DFT results

Task: estimate the RPBE-D3//r2SCAN+rVV10 result for (benzene)(1,3-cyclohexadiene)ruthenium adsorbed on 4H-SiC(0001), with one OH on each top Si atom (adsorbed without dissociation, 1.02/nm²) (remark: not checked against measurements; an idealized termination).
Answer: electronic adsorption energy ΔE_ads, exothermic negative -0.60 eV

Task: estimate the HSE06//r2SCAN+rVV10 result for the removal of one surface atom as ZnCl2(g) on Cl-substituted, initially bare wurtzite ZnO(10-10) (0.7 O nm⁻² removed, 2 Cl added per O removed) (A = 1.34 nm² per surface cell) (remark: not checked against measurements; an upper bound).
Answer: removal energy at the easiest site found, with any ligands taken from the surface 2.99 eV

Task: estimate the a collision-limit estimate on r2SCAN-D4//PBE0-D3(BJ) result for the gas-phase reaction Ti(NEtMe)(OMe)3 → Ti(OMe)3 + NEtMe (remark: not checked against measurements).
Answer: upper-bound log10 k(p→∞) at 200 °C, with k in s⁻¹ -10.8, upper-bound log10 k(p→∞) at 300 °C, with k in s⁻¹ -5.2 and upper-bound log10 k(p→∞) at 400 °C, with k in s⁻¹ -1.2

Q: What does one-shot HSE06 on r2SCAN+rVV10 orbitals and geometries give for the 5-cation-layer free-standing (100) slab of C2/m θ-Al2O3 (indexed with a = 11.8 Å, b = 2.9 Å, c = 5.6 Å, no adsorbates) (remark: not checked against measurements; the k-mesh can miss a band edge)?
A: The χ (from bulk CBM, face with higher E_vac) is 3.93 eV and the electron affinity χ of the lower-E_vac face, referenced to the bulk conduction band minimum is 1.31 eV.